First-principles data

ScAl2In3N6 in Cm
functional: DFT-PBEsol
remark: doubtful
mean high-frequency relative permittivity: 6.678
static refractive index n(0) averaged over directions: 2.584

HfZr3P4I4 in P3m1
functional: PBE+D3(BJ)
mean high-frequency relative permittivity: 12.23
static refractive index n(0) averaged over directions: 3.497

spinel CdGa2O4
functional: DFT-PBEsol
mean high-frequency relative permittivity: 4.598
static refractive index n(0) averaged over directions: 2.144
birefringence (n_e − n_o): 0.000

CsKH2F4 in I422
functional: DFT (LDA)
mean high-frequency relative permittivity: 2.056
static refractive index n(0) averaged over directions: 1.434
birefringence (n_e − n_o): -0.011